1. the coincidence interface of Si-terminated CoSi2(111) with Ru(0001), matched at 7:13 surface cells, rotated by 5.2°, Ru strained by 2% and 2%: r²SCAN+rVV10 (remark: not checked against measurements; an idealized interface) work of cleaving inside the CoSi₂, leaving its interfacial layer attached 3.64 J/m²